Calculations on *MoO$_{2}$Br$_{2}$ → *MoOBr$_{2}$ + *O on Mo(110) predosed with silicon to 10.7 atoms nm⁻² (cell cross-section 1.12 nm^2) with r2SCAN+rVV10//rev-vdW-DF2 (remark: the same calculation in rev-vdW-DF2 missed its lab check on clean surfaces' barriers; the barrier may be far too high, as the path may not begin at the reactant's lowest pose; only an estimate, as no saddle converged) yield an energy of the transition state relative to the gas-phase reactant of -1.98 eV and an energy of the transition state less that on the clean surface, both relative to the gas of 3.73 eV.